Computed values

monoclinic YSc2InN4 (space group C2/m) / SevenNet-0 (machine-learned potential) / cell volume per atom 12.7 Å³ per atom
(110) monoclinic PtPdZn4 surface (space group C2/m), 13.4 Å thin film / DFT (r2SCAN) / E_vac − E_F 4.30 eV
YInN2 (space group Pmmm) / DFT (r2SCAN) / bulk modulus 174 GPa
(001) monoclinic Ca5Pt2 surface (space group C2/c), 7.5 Å thin film / DFT (PBEsol) / surface energy γ 0.80 J m-2
Bi2AlGaO6 (space group Pcc2) / DFT (r2SCAN) / heat of formation -2.01 eV per atom
Zr2Ti2BiSb (space group I4mm), (100) surface, 7.9 Å film / DFT (r2SCAN) / E_vac − E_F 3.89 eV
(110) tetragonal MgSc2Hf surface (space group P4/mmm), 4.5 Å thin film / DFT (r2SCAN) / E_vac − E_F 3.34 eV
hexagonal GdCo3Ga2 (space group P6/mmm), neutral vacant Ga site, 36-atom host supercell / PBEsol+DMFT / largest long-lived d-shell local moment in the paramagnetic state 0.675 Bohr magnetons / maximum short-time (τ = 0) d-shell moment 1.548 Bohr magnetons
(010) monoclinic YSc2Hf3N6 surface (space group C2/m), 9.6 Å thin film / hybrid DFT (HSE06) (remark: doubtful: it includes the strain energy of another functional's geometry) / surface energy γ 3.22 J m-2
triclinic Zn4NiP7 (space group P1), closely spaced impurity pair / SG4 / computed ε(lowest unoccupied) − ε(highest occupied) 0.000 eV
Ca2PtPd3Ga4 (space group C222), Zn substituting for Ga (site 2 of 3), 1 in 12 / PET-OMat-S (machine-learned potential) / energy of substitution 0.24 eV
monoclinic Pb7SSe4Te2 (space group C2/m), neutral vacant Te site, 42-atom simulation cell, with respect to the elemental phases / DFT (r2SCAN) / defect formation enthalpy ΔH_f 2.24 eV
orthorhombic Nb6Ta4MoTi (space group Imm2) / MACE-MPA-0 (machine-learned potential) / bulk modulus 176 GPa
orthorhombic VMo11 (space group Immm) / PET-MAD-S 1.6 (machine-learned potential) (remark: without LO-TO splitting) / maximum zone-center phonon frequency (no LO-TO splitting) 229 cm-1
rhombohedral KOsF6 (potassium hexafluoroosmate(V)) (space group R-3), (11-20) face, 11.3 Å thin film / hybrid DFT (HSE06) / computed energy band gap 3.50 eV
tetragonal ordered PbS0.5Se0.5 (space group P4/nmm) / DFT (LDA) (remark: doubtful: it includes the strain energy of another functional's geometry) / heat of formation -0.55 eV per atom
trigonal Sr3Cu2Fe2As4 (space group P-3m1), La replacing Sr (next to 6 As and 6 Cu), 1-in-9 replacement / DFT (PBEsol) / average DOS within approximately ±0.4 eV of the Fermi level 0.581 states/eV per atom / spin polarization near the Fermi level -36.25 % / total magnetic moment per cell 13.35 Bohr magnetons / highest spin magnetic moment among all atomic sites 2.136 Bohr magnetons
hexagonal Nb2RhAl3 (space group P63/mmc) / DFT (r2SCAN) / cell volume per atom 15.4 Å³ per atom
tetragonal HfNb4N5 (space group I4/m) / hybrid DFT (HSE06) / average DOS within approximately ±0.2 eV of the Fermi level 0.252 states/eV per atom
ScZr2Bi (space group Cmcm), (001) surface, 8.5 Å film / BEEF-vdW / average DOS within approximately ±0.2 eV of the Fermi level 1.233 states/eV per atom
Ca2Ir4ZnP3 (space group P-4m2) / DFT (PBEsol) / average DOS within approximately ±0.4 eV of the Fermi level 0.397 states/eV per atom
orthorhombic Nb6Ag3Hg (space group Amm2) / DFT (r2SCAN) / ρ 9.984 g/cm³ / mean distance to the closest neighbouring atom 2.825 Å / lattice parameter a 4.784 Å / b 4.787 Å / lattice parameter c 15.71 Å / mean bond length at the Ag site for 14-fold coordination 3.067 Å
monoclinic Te4O4SeS3 (space group Cm) / HSE06+D3 / cell volume per atom 20.1 Å³ per atom
(110) cubic LiMoOsAl surface (space group F-43m), 10.6 Å thin film / MS-PBEl / average DOS within approximately ±0.2 eV of the Fermi level 0.617 states/eV per atom
monoclinic Co2Pd4NiPt (space group Pm) / DFT (r2SCAN) / net magnetic moment μ 0.80 μB/atom
Nb8Ge (space group Fmmm), (110) surface, 8.3 Å film / HISS (remark: doubtful: it includes the strain energy of another functional's geometry) / surface energy γ 2.40 J m-2
tetragonal GeSe2 (germanium diselenide) (space group I-42d), C replacing Ge, 1-in-10 replacement / DFT (PBEsol) / energy of substitution 2.99 eV
cubic Rb2IrF6 (space group Fm-3m), neutral vacant Rb site, 36-atom host supercell / DFT (PBEsol) / total magnetic moment per cell 5 Bohr magnetons / highest spin magnetic moment among all atomic sites 0.590 Bohr magnetons
rhombohedral Hf2CN (space group R3m), B replacing C, 1-in-7 replacement / MS0 / average DOS within approximately ±0.4 eV of the Fermi level 0.317 states/eV per atom
trigonal FeCo3Ni2 (space group P3m1) / SevenNet-0 (machine-learned potential) / heat of formation 0.06 eV per atom
cubic Ti4Co7Ge6 (space group Im-3m), neutral vacant Ge site, 34-atom host supercell / DFT (LDA) / average DOS within approximately ±0.4 eV of the Fermi level 0.700 states/eV per atom
tetragonal Pt4NiPd5Cu2 (space group I4/mmm) / MACE-MPA-0 (machine-learned potential) / polycrystalline transverse sound velocity 2.133 km/s / θ_D from the mean sound velocity 292.1 K